Simulation summary

TlCaGaO4 (Cmcm) | r2SCAN | Bader volume averaged over Tl sites: 18.7 Å³ | Bader volume averaged over Ca sites: 11.6 Å³ | Bader volume averaged over Ga sites: 8.9 Å³ | Bader volume averaged over O sites: 14.9 Å³
VMgLa₂O₆ (No. 14) | r2SCAN+U | Bader volume averaged over La sites: 17.4 Å³ | Bader volume averaged over Mg sites: 4.4 Å³ | Bader volume averaged over V sites: 6.6 Å³ | Bader volume averaged over O sites: 12.4 Å³
Bi2O2ICl (P4mm) | r2SCAN+rVV10 | Bader volume averaged over Bi sites: 18.9 Å³ | Bader volume averaged over O sites: 12.1 Å³ | Bader volume averaged over I sites: 39.4 Å³ | Bader volume averaged over Cl sites: 27.9 Å³
CuPd₃Ba₂ (No. 166) | r2SCAN | Bader volume averaged over Ba sites: 23.2 Å³ | Bader volume averaged over Pd sites: 21.4 Å³ | Bader volume averaged over Cu sites: 16.4 Å³
CdRb₃Br₅ (No. 140) | r2SCAN+rVV10 | Bader volume averaged over Rb sites: 28.5 Å³ | Bader volume averaged over Cd sites: 20.5 Å³ | Bader volume averaged over Br sites: 41.9 Å³
durangite (NaAlAsO₄F) | r2SCAN | Bader volume averaged over Na sites: 7.9 Å³ | Bader volume averaged over Al sites: 3.1 Å³ | Bader volume averaged over As sites: 7.3 Å³ | Bader volume averaged over O sites: 14.5 Å³ | Bader volume averaged over F sites: 11.9 Å³
orthorhombic TiDy₂O₅ | r2SCAN | Bader volume averaged over Dy sites: 13.4 Å³ | Bader volume averaged over Ti sites: 7.6 Å³ | Bader volume averaged over O sites: 14.5 Å³
Os₄Ho₃Si₁₃ (No. 223) | r2SCAN | Bader volume averaged over Ho sites: 15.4 Å³ | Bader volume averaged over Os sites: 22.1 Å³ | Bader volume averaged over Si sites: 15.5 Å³